Computed values

[r2SCAN+U] nickel platinum oxide (NiPtO3) (P-1): bulk modulus = 215 GPa
[r²SCAN] Pt2CuAl intermetallic (P4/mmm): formation energy = -0.7 eV per atom
[r²SCAN] LaAc2V2N6 (I4/mmm): formation energy = -1.5 eV per atom
[the RPA on formation and cohesion (on r2SCAN's orbitals)] TaCo intermetallic (Pm-3m): cohesive energy by the RPA = 6.22 eV per atom
[an optimally tuned hybrid (PBE-based, with a spin-orbit correction)] Ba27O28 (I4/mmm): calculated excess of the least direct gap over the band gap, by the optimally tuned hybrid = 0.08 eV
[r2SCAN+rVV10] NaTa3N4 (P63/mmc): volume = 11 Å³ per atom
[GW (G0W0@HSE06)] RuOsTe4 (P21/c), start: HSE06: calculated band gap = 0.5 eV
[GGA-PBEsol] Pd4GaAl4 intermetallic (R-3m): density = 7.39 g/cm³, energy above competing phases = 44 meV/atom, states at Fermi level = 0.24 per eV per atom
[r²SCAN] Hf2GeN (P6_3/mmc), (10-12) slab: work function = 4.0 eV
[r²SCAN] MoTi15AgY15O56 (R-3m): density = 5.05 g/cm³, energy above competing phases = 17 meV/atom, cohesive energy = 6.92 eV/atom
[r2SCAN+rVV10] Sc2CI2 (P-3m1), (0001) slab: ionization potential = 4.9 eV
[HSE] cubic SrVO3 (Pm-3m): largest atomic moment = 0.75 μB, magnetisation = 0.00 T, lead of parallel spins over the best other order = -66 meV per magnetic atom
[HSE] bismuth tetratitanate (C2/c): calculated band gap = 3.6 eV [expt.: optical gap = 3.24 eV (monoclinic, powder, UV-Vis diffuse reflectance)]
[r2SCAN+rVV10] zinc gallium tin nitride (ZnGa2SnN4) (Pmn2_1), (0 0 1) slab (remark: may be polar): surface energy = 2.1 J/m²
[r²SCAN] potassium copper niobium sulfide (KCu2NbS4) (Ama2), (0 1 0) slab: ionization potential = 4.8 eV
[r²SCAN] Ti3Hf2RbC4O2 (P-3m1): density = 7.63 g/cm³, energy above competing phases = 59 meV/atom, cohesive energy = 6.87 eV/atom, states at Fermi level = 0.09 per eV per atom